formula; space group; system; functional; remark; result; expt.
CaPdGe; P21/c; constrained to the CaPdSi lattice; DFT-r2SCAN; -; bulk modulus 82 GPa; -
chalcopyrite CuAlS2; -; (110) in-plane biaxial strain of +1%; DFT-PBEsol; -; calculated band gap 1.70 eV; unstrained CuAlS2 (chalcopyrite, I-42d): band gap 3.46 eV
Ti5Ru6; Immm; (100) in-plane biaxial strain of +1%; DFT-PBEsol; -; volume 14.9 Å³/atom; -
Hf4B2GeZn; P-6m2; -; r2SCAN+SOC; -; formation energy -0.46 eV/atom; -
In3Ga4AlP8; Pm; -; DFT-r2SCAN; -; volume 22.2 Å³/atom; -
Pt7Pd; Fm-3m; -; WC; -; density of states within about 0.2 eV of the Fermi level 1.898 states/eV per atom; -
CaNi2GeSi; P4/nmm; on the lattice of CaPt2GeSi; r2SCAN+rVV10; -; density of states within about 0.2 eV of the Fermi level 0.578 states/eV per atom; -
MgCd7S5Se3; P3m1; -; DFT-r2SCAN; -; hole mass (harmonic mean over directions) 0.423 m_e; -
Ca2HfTiO6; I4/m; -; SevenNet-0 (machine-learned potential); -; volume 12.3 Å³/atom; -
Rh2Mg2Sn; P-3m1; -; PET-OMAD-S (machine-learned potential); -; "shear modulus (Hill average) 40.16 GPa; Young's modulus (Hill average) 106.2 GPa; elastic constant C11 176.1 GPa; elastic constant C12 94.77 GPa; elastic constant C13 57.08 GPa; elastic constant C33 142.3 GPa"; -
In6N2P3Sb; Pm; -; OFR2; doubtful: it includes the strain energy of another functional's geometry; formation energy -0.09 eV/atom; -
K2AuCuSe2; C2/m; -; DFT-HSE06; -; calculated band gap 2.22 eV; -
LaNiGe; P63/mmc; -; PET-OMat-S (machine-learned potential); -; lowest optical phonon at the zone centre (negative if imaginary) 70.66 cm⁻¹; -
C7H7Cl2CuN7; P-1; at p = 3 GPa; HSE06+D3(BJ); -; net magnetic moment 0.04 μB/atom; -
ZrAuSn; P-6m2; -; WC; doubtful: it includes the strain energy of another functional's geometry; energy relative to the Pnma structure 18.88 meV/atom; -
SrCu4Sn; F-43m; -; DFT-r2SCAN; -; "Poisson's ratio (Hill average) 0.327; longitudinal speed of sound in a polycrystal 4.143 km/s; transverse speed of sound in a polycrystal 2.099 km/s; elastic Debye temperature 274.5 K"; -
VMoMnGe; F-43m; -; SCAN; "not the ground state; doubtful"; formation energy -0.17 eV/atom; -
Tm3PbB; Pm-3m; -; PBEsol+U+SOC; -; "density of states within about 0.2 eV of the Fermi level 1.038 states/eV per atom; largest spin moment on one atom 1.784 μB; largest orbital moment on one atom, in size 3.046 μB"; -
NaAgTe; Cmme; -; TASK; -; calculated smallest direct gap 3.703 eV; -
Sc2NiB4; Ibam; -; DFT-r2SCAN; -; volume 12.8 Å³/atom; -
La2Sn2O7 pyrochlore; -; +3% [110] uniaxial strain, lateral dimensions fixed; DFT-HSE06; -; calculated band gap 4.14 eV; unstrained La2Sn2O7 (pyrochlore, Fd-3m): band gap 4.5 eV
K3In2Br5; I4/mmm; -; PET-OMat-S (machine-learned potential); -; volume 37.6 Å³/atom; -
Cd5ZnSTe5; P3m1; -; DFT-PBEsol; -; formation energy -0.39 eV/atom; -
VCrP; P-62m; -; DFT-r2SCAN; -; density of states within about 0.2 eV of the Fermi level 0.845 states/eV per atom; -
HAlSeO5; C2/c; -; DFT-HSE06; doubtful; hole mass (harmonic mean over directions) 2.762 m_e; -
CsGeS3; P-1; -; SCAN+rVV10; -; calculated band gap 1.78 eV; -
Y2Mn2Ga2B; C2/m; (100) in-plane biaxial strain of -1%; r2SCAN+SOC; -; density of states within about 0.2 eV of the Fermi level 0.561 states/eV per atom; -
Pt4Fe4Ga; I4/mmm; -; HSEsol; -; net magnetic moment 1.53 μB/atom; -
Zn5OTe4; I-4; -; DFT-r2SCAN; -; volume 24.2 Å³/atom; -
AgSbSe; Pnma; -; PET-OMat-S (machine-learned potential); without LO-TO splitting; highest zone-center phonon frequency 214 cm-1; -
BaZrPbO5; C2/c; -; DFT-HSE06; -; "shortest distance from Pb to its first shell of neighbours 2.042 Å; longest distance from Pb to its first shell of neighbours 2.046 Å"; -
BiBr3; P21/c; uniaxially strained by +0.5% along [010]; rev-vdW-DF2; -; "longest distance from Bi to its first shell of neighbours 2.898 Å; mean transverse strain -0.138 %"; -